Calculated properties

## Ba2AuSi in R3m
PET-MAD-S 1.6 (machine-learned potential) results
remark: without LO-TO splitting
highest phonon wavenumber at q = 0 (without LO–TO splitting): 216 1/cm

## trigonal TiNbMo in P3m1
PET-OMAD-S (machine-learned potential) results
remark: without LO-TO splitting
highest phonon wavenumber at q = 0 (without LO–TO splitting): 210 1/cm